First-principles data

## baddeleyite-type hafnium dioxide, vacancy–Ca complex (Va$_{\mathrm{O}}$–Ca$_{\mathrm{Hf}}$), charge -2, on the O site with 3 Hf at 2.04 to 2.14 Å, atom: O with 2 Hf at 1.96 to 2.05 Å and 1 Ca at 2.20 Å, 2.2 Å from the defect
PBEsol ΔSCF on r2SCAN geometries results
remark: such values missed their lab check
O 1s binding energy shift with respect to the corresponding site in the pristine bulk: -1.02 eV
O 1s core-level shift with respect to the site-averaged pristine bulk value: -1.26 eV

## a-In-Ga-O (cation ratio In:Ga = 1:2), O atom (neighbours Ga at 1.78 Å (which has 4 O), In at 1.97 Å (4 O); 2.92 Å from the defect) at an O vacancy (charge 0; the missing O was bonded to 2 In and 1 Ga; nearest metals In at 1.8 Å, Ga at 1.8 Å, In at 2.5 Å, Ga at 3.6 Å and Ga at 3.6 Å)
HSE06 ΔSCF on r2SCAN geometries results
remark: not checked against measurements; a learned potential made the glass
O 1s BE shift vs. mean O BE of the defect-free film: -0.55 eV

## hydroxylated hexagonal La$_{2}$O$_{3}$(0001) with a surface OH concentration of 10.0 × 10¹⁴ cm⁻², O atom (in C7H12HfNO; bonded to H and Hf, and to La of the surface; accepting an H bond from O) of the adsorbed product of the step O-Hf(C5H5)(NMe2)2* + H2O → O-Hf(C5H5)(NMe2)(OH)* + HNMe2 (earlier: HfCp(NMe2)3 binds at O-H and loses NMe2 as HNMe2), coverage 0.83 per nm²
HSE06 ΔSCF on r2SCAN+rVV10 geometries results
remark: not checked against measurements; one of several forms of this termination; the surface is metastable, as it has a lower form; the product may have lower forms; a little less sure, as it converged slowly
O 1s XPS peak shift in binding energy, referenced to O with 2 bonded H neighbours in H$_{2}$O vapour: -4.91 eV

## a-Al$_{2}$O$_{3}$-coated a-InGa$_{3}$Zn$_{2}$O$_{8}$, O atom (bonded to 3 Al at 1.79 to 1.82 Å; 2.6 Å from the defect's centre; 5.3 Å into the amorphous Al2O3 from the other interface) at an O vacancy with added N (charge 0; spin moment 1 μB; 5.2 Å into the amorphous Al2O3 from the interface) in a stack
r2SCAN ΔSCF on HSE06 geometries results
remark: atoms' shifts narrowly missed their lab check; one small model of the interface; the mean of any spin-split line; includes a wider rearrangement of the stack
O 1s XPS peak shift toward higher binding energy from the average position inside the amorphous Al$_{2}$O$_{3}$ before the defect is introduced: -0.18 eV